Calculated properties

1. SrAu2Si2 (space group I4/mmm): r²SCAN real part of the dielectric constant at a wavelength of 633 nm -9.1, imaginary permittivity ε″ at 633 nm 9.5
2. orthorhombic Sc5Ir2In4 (space group Pbam): r²SCAN Sc 3d PDOS per atom integrated over occupied states 1.8, barycentre of the filled part of the Sc 3d band referenced to the Fermi energy -1.99 eV, Ir 5d PDOS per atom integrated over occupied states 8.1, barycentre of the filled part of the Ir 5d band referenced to the Fermi energy -2.73 eV, In 5s PDOS per atom integrated over occupied states 1.2, barycentre of the filled part of the In 5s band referenced to the Fermi energy -5.97 eV
3. orthorhombic IrAsSe (space group Pbca): r²SCAN hull distance 25 meV per atom, cohesive energy (E_coh) 4.77 eV per atom, calculated density 10.57 g/cc, spin-orbit-corrected formation energy per atom -0.583 eV per atom; vs experiment: IrAsSe (pyrite type, Pa-3): density = 10.97 g/cm³ (298 K, X-ray density)
4. monoclinic sodium ditellurite (space group C2/c): r2SCAN shifted to the HSE06 gap index of refraction along b at a wavelength of 589 nm 1.92, refractive index (589 nm, 16° from c) 1.95, refractive index at 589 nm in a direction 28° from the a axis 2.10
5. tetragonal Ta5MnFe4 (space group P4/mmm): r²SCAN absorptive part of the interband relative permittivity at 3 eV 23, absorptive part of the interband relative permittivity at 5 eV 15
6. cubic Sc4IrAg (space group F-43m): r²SCAN Ag-site Vzz -3.08 ×10²¹ V/m², silver electric field gradient (EFG) asymmetry parameter 0.00
7. monoclinic Rh6Pt (space group C2/m): r²SCAN free-carrier plasma frequency 8.07 eV, Fermi-surface rms average of vF 5.15 ×10⁵ m/s, bulk resistivity × electron mean free path 4.15 ×10⁻¹⁶ Ω m², lowest plasma frequency ωp 7.78 eV, highest plasma frequency ωp in any direction 8.22 eV, resistivity scaling figure of merit ρλ for the best axis 4.01 ×10⁻¹⁶ Ω m²
8. Sr3Ga3Ge2TaO14 (space group P321): r2SCAN shifted to the HSE06 gap n(0) 1.80, optical permittivity ε_opt 3.25, index of refraction n for 589 nm light 1.83, optical birefringence (λ → ∞) 0.055, birefringence at a wavelength of 589 nm 0.060, Abbe coefficient 45
9. cubic RhBi3 (space group Im-3): r2SCAN+rVV10 enthalpy of formation -0.17 eV per atom
10. CsNdO2 (space group P63/mmc): r²SCAN effective mass of conduction electrons within the a–b plane 0.47 m0, me*[001] 0.67 m0
11. tetragonal Y2Ir4Ga3Al (space group P-4m2): r²SCAN optical absorption per unit volume of a small spherical particle in water between 400 and 700 nm 14 μm²/μm³, optical absorption per unit volume of a small spherical particle in water between 700 and 1350 nm 5.9 μm²/μm³
12. orthorhombic YPdScSe3 (space group Cmcm): r²SCAN calculated band-gap energy 0.35 eV
13. monoclinic La2MoO6 (space group C2/c): r2SCAN+SOC valence-band spin splitting 0.00 meV, α (VB spin splitting) 0.00 eV Å, spin-orbit-induced spin splitting in the conduction band 0.00 meV, spin-splitting parameter α of the conduction band 0.00 eV Å
14. Zr2WGe2 (space group P4/mbm): r²SCAN density of states at the Fermi level with spin-orbit coupling 0.22 per eV per atom
15. triclinic CdBiSb (space group P1): r2SCAN+rVV10 (remark: metallic, and in good metals electrons carry most of the heat) ratio of bulk to shear moduli (K/G) 4.03, speed of sound (longitudinal) 2.59 km s⁻¹, transverse speed of sound 1.12 km s⁻¹, average acoustic velocity 1.26 km s⁻¹, Debye characteristic temperature 122 K, minimum lattice contribution to the thermal conductivity 0.28 W/m-K
16. monoclinic C7H6O3S (space group P21/c): HSE calculated minimum vertical gap between the valence and conduction bands 3.40 eV, calculated energy gap including spin-orbit interaction 3.40 eV